Calculated properties

1. LaAuO (space group P4/nmm), oxygen monovacancy (V_O): a hydrogen-like model (on r2SCAN's band mass) (remark: a hydrogen-like estimate) distance of the deepest V_O transition level from the closest band edge in HSE06 0.04 eV, donor level below the CBM (HSE06) 0.01 eV